Computed values

Formula	Space group	Method	Result
V8Al3	C2/m	DFT-r2SCAN	density 5.35 g/cm³; energy above competing phases 105 meV/atom; cohesive energy 4.55 eV/atom; states at Fermi level 0.85 per eV per atom
K$_2$ZnSiTe$_4$	I$\bar{4}$2m, no. 121	AMSET (on r²SCAN's bands)	mobility of electrons in the cell 50.7 cm²/(V s); mobility of holes in the cell 13.0 cm²/(V s)